Calculated properties

We ran PBEsol on a neutral Ti monovacancy (next to 3 As, 3 Ga and 2 Ti) in As3 Ga3 Ti10 in No. 189 (48-atom cell) and found that its density of states within about 0.4 eV of the Fermi energy is 0.789 states/eV per atom.
We ran r2SCAN+rVV10 on a (100) slab of La2 Mg1 Y1 in No. 119 (12.3 Å film) and found that its density of states within about 0.2 eV of the Fermi energy is 1.347 states/eV per atom.
When a (100) slab of Rb1 Sb1 in No. 19 (10.8 Å film) is calculated with PBEsol, the VBM depth below vacuum is 3.10 eV.
When SiGeC4N8 in P-43m is calculated with PBEsol, the m_e* is 1.13 m₀.
When Co5 Cu1 in No. 187 is calculated with MACE-MPA-0 (machine-learned potential), the atomic volume is 11.1 Å³ per atom.
When a neutral Nb vacancy (4-fold site) in BaNb5O8 in P4/m (28-atom cell) is calculated with r²SCAN, the density of states within about 0.4 eV of the Fermi energy is 0.244 states/eV per atom.
When a neutral Ca interstitial in Ca2TiO4 in Fddd (28-atom cell, from the pure elements) is calculated with rSCAN (remark: doubtful: it includes the strain energy of another functional's geometry), the E_f is 3.05 eV.
We ran r²SCAN on the (10-10) surface of CsKNa2Te2 in P-3m1 (18.5 Å film) and found that its E_vac − E_CBM is 2.47 eV.
When a (100) slab of Ga2 Hf1 Ti2 in No. 127 (7.2 Å film) is calculated with rev-vdW-DF2, the WF is 4.16 eV.
We ran HISS on C1 Ge1 Si10 in No. 156 and found that its calculated largest energy gap near the Fermi level is 0.482 eV and its calculated electronic gap between occupied and empty levels is 0.482 eV.
When undoped Cu2ZnGeSe4 (tetragonal) is measured, the band gap is 1.63 eV. We ran SOGGA11-X on Ti incorporated on the Ge sublattice in stannite copper zinc germanium selenide in No. 121 (1 in 4) and found that its calculated largest energy gap near the Fermi level is 2.959 eV and its calculated electronic gap between occupied and empty levels is 2.959 eV.
We ran PBEsol on Nb incorporated on the Hf sublattice in Hf2Si (dihafnium silicide) in No. 140 (25% Nb) and found that its density of states within about 0.4 eV of the Fermi energy is 0.449 states/eV per atom.
When Mn1 Pd7 in No. 225 is calculated with PBEsol (remark: not the ground state), the lattice parameter along the a axis is 7.742 Å.
We ran vdW-DF2 on Zn incorporated on the Ag sublattice (11-fold site) in Ag7 Au2 in No. 189 (1 in 21) and found that its density of states within about 0.4 eV of the Fermi energy is 0.257 states/eV per atom.
We ran HSE06 on a neutral Ge-on-Al antisite in Al1 Co2 Ge1 in No. 225 (32-atom cell) and found that its density of states within about 0.4 eV of the Fermi energy is 0.211 states/eV per atom, its spin polarisation in the vicinity of the Fermi level is 7.02 %, its total spin moment m_s of the cell is 13.09 Bohr magnetons and its highest spin moment of any atom is 1.038 Bohr magnetons.
We ran PBEsol on Ge3 La2 Zn6 in No. 189 and found that its density of states within about 0.4 eV of the Fermi energy is 0.176 states/eV per atom.
When Ag incorporated on the Ti sublattice in cubic Laves phase TiCr2 (12.5% Ag) is calculated with HSE06, the density of states within about 0.4 eV of the Fermi energy is 0.554 states/eV per atom.
We ran r²SCAN on a (001) slab of C4 Sc2 Zr3 in No. 12 (14.1 Å film) and found that its surface formation energy is 1.50 J m⁻².
We ran HSE06 on a (110) slab of Hf5 In3 in No. 123 (10.9 Å film) and found that its calculated energy gap is 0.00 eV.
When Ba4 Br4 Si1 in No. 2 is calculated with LAK, the calculated energy gap is 0.67 eV.
When the (11-20) surface of Sc3HfPd4 in R-3m (9.3 Å film) is calculated with HSE06 (remark: doubtful: it includes the strain energy of another functional's geometry), the surface formation energy is 1.31 J m⁻².
When a thin film exposing the (110) face of Al1 Au2 (about 8 Å thick, with Mg for the outermost Al) is calculated with r²SCAN (remark: doubtful), the WF is 4.30 eV.
We ran r²SCAN on Bi incorporated on the Si sublattice in Cr3Si-type Nb3Si (12.5% Bi) and found that its density of states within about 0.4 eV of the Fermi energy is 0.979 states/eV per atom.
We ran PET-OMat-S (machine-learned potential) on a (100) slab of Pd3 Te2 in No. 63 (7.8 Å film) and found that its surface formation energy is 0.46 J m⁻².